(0001)-oriented β-Si₃N₄ with surface concentrations of 6.0 × 10¹⁴ NH₂/cm² and 6.0 × 10¹⁴ NH/cm², C atom (in C8H8O2Ru; bonded to H, 2 C and Ru; C-C 1.42 to 1.43 Å, C-Ru 2.16 Å; one of 2 alike) of the adsorbed product of the step Ru(chd)(CO)3 → Ru(chd)(CO)2* + CO (chd = 1,3-cyclohexadiene), surface coverage 0.67 nm⁻² by r²SCAN ΔSCF on r²SCAN+rVV10 geometries (remark: not checked against measurements; the product may have lower forms) -> core-level C 1s binding-energy shift (relative to C bonded to H, 2 C and Ru in gaseous Ru(chd)(CO)3, 1.43, 1.51 and 2.22 Å from its heavy neighbours) -1.20 eV, initial-state part of the C 1s shift (relative to C bonded to H, 2 C and Ru in gaseous Ru(chd)(CO)3, 1.43, 1.51 and 2.22 Å from its heavy neighbours) -0.69 eV, final-state (screening) part of the C 1s shift (relative to C bonded to H, 2 C and Ru in gaseous Ru(chd)(CO)3, 1.43, 1.51 and 2.22 Å from its heavy neighbours) -0.51 eV